Simulation summary

AlN (P6̄m2) by rev-vdW-DF2 -> frequency of the lowest Γ-point optical mode (negative values denote imaginary frequencies) -257.0 cm-1
InGa₃P₄ (P4̄m2) by PBEsol -> frequency of the lowest Γ-point optical mode (negative values denote imaginary frequencies) 67.44 cm-1
CdMgS₂ (R3m) by PBE -> frequency of the lowest Γ-point optical mode (negative values denote imaginary frequencies) 61.16 cm-1
CdZnSSe (Pmm2), +2.25% (100) biaxial strain, out-of-plane dimension fixed by Stillinger-Weber (force field) -> frequency of the lowest Γ-point optical mode (negative values denote imaginary frequencies) 125.0 cm-1
LaAsS₃ (P2₁/m) by PET-MAD-S 1.6 (machine-learned potential) -> frequency of the lowest Γ-point optical mode (negative values denote imaginary frequencies) 43.89 cm-1
Sn₂GeSiSe₈ (Cmm2) by MACE-MPA-0 (machine-learned potential) -> frequency of the lowest Γ-point optical mode (negative values denote imaginary frequencies) -74.51 cm-1
BeHfSi (P63/mmc) by PBEsol -> frequency of the lowest Γ-point optical mode (negative values denote imaginary frequencies) 131.1 cm-1
InGaSSe (P-6m2), -3% uniaxial strain along [1-100], other dimensions held by PBE+D3(BJ) -> frequency of the lowest Γ-point optical mode (negative values denote imaginary frequencies) 17.47 cm-1
AgIn (P4/mmm), +1% (100) biaxial strain, out-of-plane dimension fixed by PBEsol -> frequency of the lowest Γ-point optical mode (negative values denote imaginary frequencies) 71.43 cm-1
layered perovskite KLaTiO₄ by MACE-MPA-0 (machine-learned potential) -> frequency of the lowest Γ-point optical mode (negative values denote imaginary frequencies) 53.63 cm-1
zincblende GaN, +2.4% [001] uniaxial strain, lateral dimensions fixed by PBE -> frequency of the lowest Γ-point optical mode (negative values denote imaginary frequencies) 492.9 cm-1
FePd₃ (Pmmm) by WC -> frequency of the lowest Γ-point optical mode (negative values denote imaginary frequencies) 95.37 cm-1
HfZrSi₄N₆ (P3m1) by PET-OMat-S (machine-learned potential) -> frequency of the lowest Γ-point optical mode (negative values denote imaginary frequencies) -157.1 cm-1
Au₂Ga₂SeTe₃ (Fmm2) by PET-MAD-S 1.6 (machine-learned potential) (remark: doubtful: it relaxed to a cell whose proportions differ from the given one's by over 8%) -> frequency of the lowest Γ-point optical mode (negative values denote imaginary frequencies) -58.14 cm-1
CuPt-ordered InGaAs₂ by LDA -> frequency of the lowest Γ-point optical mode (negative values denote imaginary frequencies) 47.23 cm-1
CSi₃ (P4̄m2) by GFN1-xTB (tight binding) -> frequency of the lowest Γ-point optical mode (negative values denote imaginary frequencies) 180.9 cm-1
InGaSe₃ (I4/mcm) by MACE-MPA-0 (machine-learned potential) (remark: doubtful: it relaxed to a cell whose proportions differ from the given one's by over 8%) -> frequency of the lowest Γ-point optical mode (negative values denote imaginary frequencies) -107.2 cm-1
NiSi2 (Fm-3m) by AM05 -> frequency of the lowest Γ-point optical mode (negative values denote imaginary frequencies) 318.7 cm-1
CdHgZnS₃ (P3m1), -1.2% (0001) biaxial strain by SevenNet-0 (machine-learned potential) -> frequency of the lowest Γ-point optical mode (negative values denote imaginary frequencies) 30.89 cm-1
LiCaN (Pnma) by PBEsol -> frequency of the lowest Γ-point optical mode (negative values denote imaginary frequencies) 128.7 cm-1, average electronic part of the relative permittivity 5.917, directionally averaged long-wavelength refractive index 2.433
SnAs2Se4 (I-4m2) by PET-OMat-S (machine-learned potential) -> frequency of the lowest Γ-point optical mode (negative values denote imaginary frequencies) -148.0 cm-1
KBaZrNbO₆ (F4̄3m), +1.6% (001) biaxial strain by PBEsol -> frequency of the lowest Γ-point optical mode (negative values denote imaginary frequencies) -83.52 cm-1, average electronic part of the relative permittivity 5.388, directionally averaged long-wavelength refractive index 2.321, Δn (ne − no) 0.001
Ga₂AlPAs₂ (P3m1), -0.5% (0001) biaxial strain by PBE -> frequency of the lowest Γ-point optical mode (negative values denote imaginary frequencies) 60.01 cm-1
Bi₂S₃ (R3̄m), +1.5% (0001) biaxial strain, out-of-plane dimension fixed by r2SCAN+D3(BJ) -> frequency of the lowest Γ-point optical mode (negative values denote imaginary frequencies) 39.38 cm-1